## amorphous InGaZnO4, O atom (bonded to 2 In, 1 Ga and 1 Zn; 2.60 Å from the defect) at an O vacancy holding two H (charge 0; as two H on metals; the missing O was bonded to 3 In and 1 Zn; nearest metals Zn at 1.9 Å, In at 2.2 Å, In at 2.2 Å, In at 2.3 Å and Zn at 3.0 Å)
LAK on r²SCAN geometries results
remark: such values missed their lab check; a learned potential made the glass; the sign means little, as η is near 1
¹⁷O C_Q: -2.95 MHz